Computed values

formula & symmetry & case & functional & result \\
\hline
VNi5Cu2 & I4/mmm & (001) in-plane biaxial strain of -1.2% & MACE-MPA-0 (machine-learned potential) & volume 11.3 Å³/atom \\
LiZnSeH & R-3m & - & HSE & mean electron mass 0.53 m_e \\
ordered SnS0.2Se0.6Te0.2 & R3m & - & PET-OMat-S (machine-learned potential) & energy of formation -0.40 eV/atom \\
In2Ga2PSb3 & R-3m & - & SevenNet-0 (machine-learned potential) & energy of formation -0.01 eV/atom \\
Zr6GaP2 & P-62m & (0001) in-plane biaxial strain of +3% & r²SCAN & density of states within about 0.2 eV of the Fermi level 0.312 states/eV per atom; energy relative to the unstrained cell 25.87 meV/atom; mean in-plane stress, positive in tension 6.904 GPa \\
FeIr2Zn & R-3m & FM configuration & HSE12s & net moment 1.04 μB/atom \\
Pb5Sn2Se2Te5 & R3m & - & r²SCAN & energy of formation -0.48 eV/atom \\
La2Ni2SnSiAs2 & P4mm & - & r2SCAN-L & energy of formation -0.87 eV/atom \\
YIn5AlN7 & R3m & (0001) in-plane biaxial strain of +1% & PET-OMAD-S (machine-learned potential) & volume 12.4 Å³/atom \\
Sn2BAs & Cmcm & - & HSE & energy of formation 0.40 eV/atom \\
TiMoSi6C8 & R3m & pressurized to 10 GPa & GFN1-xTB (tight binding) & density of states within about 0.4 eV of the Fermi level 0.369 states/eV per atom \\
Ba3BiAs4 & Immm & uniaxial strain ε = +1.5% along [001] & optB88-vdW & energy relative to the unstrained cell 1.052 meV/atom; uniaxial stress, positive in tension 0.674 GPa \\